Computed values

Calculations on the nickel vanadium technetium oxide NiVTcO7 (R-3) with r2SCAN+U+rVV10 yield a shear modulus of 40 GPa and an E-modulus of 96 GPa. Calculations on the cadmium tin selenide CdSnSe2 (Pnma) with DFT (r2SCAN) yield a shear modulus of 16 GPa and an E-modulus of 40 GPa. With DFT (r2SCAN), we obtain for WN2 (P-6m2) a shear modulus of 241 GPa and an E-modulus of 597 GPa. Calculations on the palladium hafnium zirconium oxide PdHf4Zr3O16 (P1) with DFT (r2SCAN) yield a shear modulus of 96 GPa and an E-modulus of 250 GPa. Calculations on elpasolite Cs2NaLaF6 (Fm-3m) with DFT (r2SCAN) yield a shear modulus of 18 GPa and an E-modulus of 45 GPa. Calculations on the calcium zirconium nitride CaZrN2 (C2/c) with DFT (r2SCAN) yield a shear modulus of 129 GPa and an E-modulus of 308 GPa. With DFT (r2SCAN), we obtain for the erbium rhodium germanide Er3Rh2Ge3 (Cmcm) a shear modulus of 55 GPa and an E-modulus of 142 GPa. With DFT (r2SCAN), we obtain for the Pr-Pt-Tl compound PrPt4Tl (I4/mmm) a shear modulus of 32 GPa and an E-modulus of 80 GPa. Calculations on the lanthanum molybdenum sulfide La2Mo6S9 (P-1) with DFT (r2SCAN) yield a shear modulus of 31 GPa and an E-modulus of 82 GPa. Calculations on Y11PaTa3MoO28 (P2) with DFT (r2SCAN) yield a shear modulus of 86 GPa and an E-modulus of 218 GPa. With DFT (r2SCAN), we obtain for Pt2SnSb (Pmmn) a shear modulus of 42 GPa and an E-modulus of 114 GPa. With DFT (r2SCAN), we obtain for the molybdenum boride Mo3B (Cmcm) a shear modulus of 118 GPa and an E-modulus of 312 GPa. With DFT (r2SCAN), we obtain for LuVO3 (Pnma) a shear modulus of 95 GPa and an E-modulus of 246 GPa. With r2SCAN+rVV10, we obtain for the tantalum molybdenum nitride Ta2MoN5 (Cmcm) a shear modulus of 92 GPa and an E-modulus of 246 GPa. Calculations on LiBiTeO6 (P4_2nm) with r2SCAN+rVV10 yield a shear modulus of 65 GPa and an E-modulus of 167 GPa. With r2SCAN+rVV10, we obtain for Tm7P3S6 (P-31m) a shear modulus of 48 GPa and an E-modulus of 118 GPa.